DFT results

otherwise unpassivated Ge(001)-(2×1), reaction CH2* → CH* + H* (decomposition of an adsorbed fragment; the group's H moves to a surface Ge atom that is two bonds from its site) bridging the two atoms of one dimer (Ge and Ge), 2.56 nm² simulation cell / HSE06-D3(BJ)//r²SCAN+rVV10 (remark: r2SCAN+rVV10 missed its lab check on barriers; other bonds change too; the surface rearranged as it relaxed) / energy barrier measured from the start of the path 2.74 eV / ΔE‡_rev 1.07 eV
Y-substituted GaAs (F-43m, 1.56% Y occupancy on the Ga site, 3.4×10²⁰ cm⁻³), neutral dopants on a regular lattice, r2SCAN cell of the dopant-free crystal / r2SCAN / ⟨Δa/a⟩ expected on full cell relaxation 0.250 % / fractional lattice constant change divided by dopant number density 7.29 Å^3